First-principles data

HSE06 gives VIn₂O₅(001) (Cmcm) (film thickness 10.3 Å) an ionization energy of 6.6 eV.

SCAN+rVV10 predicts that CdSrRaSb₂(010) (Cmc2₁) (film thickness 9.4 Å) has an ionization energy of 2.5 eV.

r²SCAN+D4 predicts that AlBa₂LiS₄(001) (P2₁/m) (film thickness 15.6 Å) has an ionization energy of 4.3 eV.

HSE06+D3(BJ) predicts that a nanosheet of Rh₂BaF₁₂ (P1̄) (1-layer-thick film) has an ionization energy of 10.4 eV.

HSEsol gives LiKO(001) (Cmce) (film thickness 12.8 Å) an ionization energy of 5.0 eV.

MS0 gives GaHgSbTe(112̄0) (R3m) (film thickness 4.4 Å) an ionization energy of 5.1 eV.

r2SCAN predicts that ULiN₂(001) (I4₁/amd) (film thickness 11.0 Å) has an ionization energy of 2.0 eV.

TASK gives TaLi₂O₃(010) (C2/m) (film thickness 4.4 Å) an ionization energy of 4.5 eV.